Calculated properties

[HSE06] Zr2RuGe2 in P4/mbm, +1% uniaxial strain along [110], other dimensions held: N(E) within ~0.2 eV of E_F = 0.239 states/eV per atom, strain energy per atom = 1.779 meV/atom, uniaxial stress σ (positive in tension) = 3.255 GPa